With ωB97M-V//ωB97X-D3(BJ), we obtain for the gas-phase ion-pair formation e⁻ + WCl₅(py) → WCl₄(py)⁺ + Cl⁻ + e⁻ (py: pyridine) (remark: not checked against measurements) a minimum energy thermochemically required for the reaction at 0 K of 6.48 eV.
With ωB97M-V//ωB97X-D3(BJ), we obtain for the gas-phase dissociative ionization e⁻ + GeH3(hmds) → GeH2(hmds) + H⁺ + 2 e⁻ (hmds: bis(trimethylsilyl)amido) (remark: not checked against measurements) a minimum energy thermochemically required for the reaction at 0 K of 16.89 eV.
With CCSD(T)//ωB97X-D3(BJ), we obtain for the gas-phase dissociative ionization e⁻ + Te(tBu)Cl → TeCl⁺ + tBu + 2 e⁻ (remark: not checked against measurements) a minimum energy thermochemically required for the reaction at 0 K of 10.98 eV.
Calculations on the gas-phase dissociative electron attachment e⁻ + Fe(dmbd)(CO)3 → Fe(CO)3⁻ + dmbd (dmbd: 2,3-dimethylbutadiene) with B2GP-PLYP-D3(BJ)//ωB97X-D3(BJ) (remark: not checked against measurements; the double hybrid and the other functionals disagree; a ground state's spin is unsure; spin-contaminated) yield a minimum energy thermochemically required for the reaction at 0 K of 2.32 eV.
With r2SCAN-D4//ωB97X-D3(BJ), we obtain for the gas-phase dissociative ionization e⁻ + Hf(SiH3)(NMe2)3 → Hf(SiH3)(NMe2)2 + NMe2⁺ (rearranged) + 2 e⁻ (remark: not checked against measurements) a minimum energy thermochemically required for the reaction at 0 K of 10.14 eV.
With CCSD(T)//ωB97X-D3(BJ), we obtain for the gas-phase dissociative ionization e⁻ + SiCl3(NEt2) → SiCl2(NEt2)⁺ + Cl + 2 e⁻ (remark: not checked against measurements) a minimum energy thermochemically required for the reaction at 0 K of 11.22 eV.
With r2SCAN-D4//ωB97X-D3(BJ), we obtain for the gas-phase dissociative ionization e⁻ + Si(OMe)3(Me-amd) → Si(OMe)2(Me-amd)⁺ + OCH3 + 2 e⁻ (Me-amd: N,N'-dimethylacetamidinato) (remark: not checked against measurements) a minimum energy thermochemically required for the reaction at 0 K of 8.81 eV.
Calculations on the gas-phase DEA reaction AsH₂(NiPr₂) + e⁻ → AsH(NiPr₂)⁻ + H with r2SCAN-D4//ωB97X-D3(BJ) (remark: not checked against measurements) yield a minimum energy thermochemically required for the reaction at 0 K of 1.85 eV.
Calculations on the reaction Y(NCO)₃(g) + e⁻ → Y(NCO)₂(g) + NCO⁺(g) + 2e⁻ with B2GP-PLYP-D3(BJ)//ωB97X-D3(BJ) (remark: not checked against measurements) yield a minimum energy thermochemically required for the reaction at 0 K of 17.10 eV.
Calculations on the gas-phase dissociative electron attachment e⁻ + PMe2(OiPr) → PMe2 + OiPr⁻ with PBE0-D3(BJ)//ωB97X-D3(BJ) (remark: not checked against measurements) yield a minimum energy thermochemically required for the reaction at 0 K of 1.83 eV.
Calculations on the gas-phase dissociative ionization e⁻ + LaCl2(NEt2) → LaCl(NEt2) + Cl⁺ + 2 e⁻ with B2GP-PLYP-D3(BJ)//ωB97X-D3(BJ) (remark: not checked against measurements) yield a minimum energy thermochemically required for the reaction at 0 K of 18.22 eV.
With CCSD(T)//ωB97X-D3(BJ), we obtain for electron-impact cracking of FeF₂(CO)₂ gas to FeF₂(CO)⁺ + CO + 2e⁻ (remark: not checked against measurements) a minimum energy thermochemically required for the reaction at 0 K of 10.19 eV.
With ωB97M-V//ωB97X-D3(BJ), we obtain for the gas-phase dissociative electron attachment e⁻ + AsCl2(OiPr) → AsCl2 + OiPr⁻ (remark: not checked against measurements) a minimum energy thermochemically required for the reaction at 0 K of 1.51 eV.
With r2SCAN-D4//ωB97X-D3(BJ), we obtain for the gas-phase dissociative ionization e⁻ + WOCl4(py) → WOCl3(py) + Cl⁺ + 2 e⁻ (py: pyridine) (remark: not checked against measurements) a minimum energy thermochemically required for the reaction at 0 K of 15.64 eV.
Calculations on the gas-phase ion-pair formation e⁻ + ScCp2(SiH3) → ScCp2⁺ + SiH3⁻ + e⁻ with r2SCAN-D4//ωB97X-D3(BJ) (remark: not checked against measurements) yield a minimum energy thermochemically required for the reaction at 0 K of 6.24 eV.
Calculations on the gas-phase dissociative ionization e⁻ + La(allyl)3 → La(allyl)2 + allyl⁺ + 2 e⁻ with PBE0-D3(BJ)//ωB97X-D3(BJ) (remark: not checked against measurements) yield a minimum energy thermochemically required for the reaction at 0 K of 11.05 eV.
With CCSD(T)//ωB97X-D3(BJ), we obtain for the gas-phase ion-pair formation e⁻ + AsMe2(SiMe3) → AsMe(SiMe3)⁺ (rearranged) + CH3⁻ + e⁻ (remark: not checked against measurements) a minimum energy thermochemically required for the reaction at 0 K of 9.93 eV.
With PBE0-D3(BJ)//ωB97X-D3(BJ), we obtain for the gas-phase dissociative ionization e⁻ + Sb(SiMe3)Cl2 → Sb(SiMe3)Cl⁺ (rearranged) + Cl + 2 e⁻ (remark: not checked against measurements) a minimum energy thermochemically required for the reaction at 0 K of 10.68 eV.
Calculations on the gas-phase ion-pair formation e⁻ + Se(NMe2)(OH) → Se(OH)⁻ + NMe2⁺ (rearranged) + e⁻ with r2SCAN-D4//ωB97X-D3(BJ) (remark: not checked against measurements) yield a minimum energy thermochemically required for the reaction at 0 K of 6.38 eV.
With CCSD(T)//ωB97X-D3(BJ), we obtain for the gas-phase dissociative electron attachment e⁻ + BMe(NMe2)2 → BMe(NMe2)⁻ + NMe2 (remark: not checked against measurements) a minimum energy thermochemically required for the reaction at 0 K of 4.69 eV.
With ωB97M-V//ωB97X-D3(BJ), we obtain for the gas-phase dissociative ionization e⁻ + Ru(CO)(tBu-dad) → Ru(CO) + tBu-dad⁺ + 2 e⁻ (tBu-dad: 1,4-di-tert-butyl-1,4-diazabutadiene) (remark: not checked against measurements; a ground state's spin is unsure) a minimum energy thermochemically required for the reaction at 0 K of 10.79 eV.
Calculations on the gas-phase dissociative electron attachment e⁻ + Y(NMe2)2(OH) → Y(NMe2)2⁻ + OH with PBE0-D3(BJ)//ωB97X-D3(BJ) (remark: not checked against measurements) yield a minimum energy thermochemically required for the reaction at 0 K of 4.55 eV.
Calculations on the gas-phase ion-pair formation e⁻ + Hf(SiCl3)(NMe2)3 → Hf(SiCl3)(NMe2)2⁺ (rearranged) + NMe2⁻ + e⁻ with PBE0-D3(BJ)//ωB97X-D3(BJ) (remark: not checked against measurements) yield a minimum energy thermochemically required for the reaction at 0 K of 8.99 eV.
With B2GP-PLYP-D3(BJ)//ωB97X-D3(BJ), we obtain for the gas-phase dissociative electron attachment e⁻ + MnCp(CO)2(NCMe) → MnCp(CO)2⁻ + MeCN (NCMe: acetonitrile) (remark: not checked against measurements; the double hybrid and the other functionals disagree; spin-contaminated) a minimum energy thermochemically required for the reaction at 0 K of 1.08 eV.